[HSE06 hybrid DFT] Hf3Lu4O12 (P-1): computed band gap = 6.1 eV